We ran AM05 on orthorhombic PtNiCu₃ (space group Imm2, no. 44) and found that its DOS within ~0.2 eV of EF is 0.720 states/eV per atom.

When Mg2La3Pt2AuIn (space group Amm2) is calculated with r2SCAN+SOC, the DOS within ~0.2 eV of EF is 0.690 states/eV per atom.

We ran r2SCAN meta-GGA on monoclinic Ca₃Pd₂As₄(110) (space group C2/m, no. 12) (8.1-Å-thick slab) and found that its DOS within ~0.2 eV of EF is 0.360 states/eV per atom.

We ran vdW-DF-cx on the (110) surface of MoRh3Al2 (space group P4/mmm) (8.1 Å film) and found that its DOS within ~0.2 eV of EF is 0.646 states/eV per atom.

We ran DFT (PBEsol) on hexagonal Ti₆MnP₂(101̄0) (space group P6̄2m, no. 189) (17.6-Å-thick slab) and found that its DOS within ~0.2 eV of EF is 1.041 states/eV per atom, its spin polarization near the Fermi level is 9.56 % and its maximum local spin moment is 0.420 Bohr magnetons.

We ran HSEsol on a two-dimensional structure of monoclinic NbWS₂Te₂ (space group Cm, no. 8) (2-layer stack) and found that its DOS within ~0.2 eV of EF is 0.468 states/eV per atom.

When a (110)-oriented film of Sc₄Ru₃Si (thickness: approx. 9 Å, indexing: ordered cell) is calculated with HSE03, the DOS within ~0.2 eV of EF is 0.608 states/eV per atom.

We ran HSEsol on monoclinic NiV₂S₄(001) (space group C2/m, no. 12) (15.6-Å-thick slab) and found that its DOS within ~0.2 eV of EF is 0.412 states/eV per atom.